Calculations on MoNbS2Se2 [P-6m2] with PBE+D3(BJ) yield a volume of 19.1 Å³/atom.

With PBE+D3(BJ), we obtain for TiHfBr8 [P2] a volume of 30.8 Å³/atom.

With rev-vdW-DF2, we obtain for Ge2As2Te5 [P-3m1] (ε_[11-20] = +1%, uniaxial) a volume of 27.7 Å³/atom.

Calculations on VWHf2O8 [Cmmm] ((100) in-plane biaxial strain of +1%) with DFT-PBEsol yield a volume of 11.9 Å³/atom.

Calculations on TiSnSe4 [Imma] (-0.75% biaxial strain in the (001) plane) with DFT-PBEsol yield a volume of 23.9 Å³/atom.

Calculations on Cr3C2N [P-62m] (-0.8% biaxial strain in the (0001) plane) with DFT-PBE (remark: doubtful) yield a volume of 8.1 Å³/atom.

With vdW-DF-cx, we obtain for SnCdO2 [P4mm] (at 1 GPa) a volume of 18.4 Å³/atom.

Calculations on CuPt-ordered Ga2PAs with vdW-DF2 yield a volume of 24.4 Å³/atom.

With DFT-PBE, we obtain for Al4CdMgO8 [F-43m] ((001) in-plane biaxial strain of +3%) a volume of 10.6 Å³/atom.

Calculations on Sn2CGe [P-4m2] (pressurized to 2 GPa) with PET-OMat-S (machine-learned potential) yield a volume of 22.0 Å³/atom.

With PET-MAD-S 1.6 (machine-learned potential), we obtain for LaIr3Si2 [P6/mmm] a volume of 16.9 Å³/atom.

Calculations on Ge3Si [R3m] with PET-MAD-S 1.6 (machine-learned potential) yield a volume of 22.1 Å³/atom.